Computed values

PbSbO2I (space group Cmcm) by DFT-PBEsol → lowest optical-branch frequency at the BZ center (negative for an imaginary mode) 57.48 1/cm, average ε_∞ 7.289, long-wavelength index of refraction (isotropic average) 2.700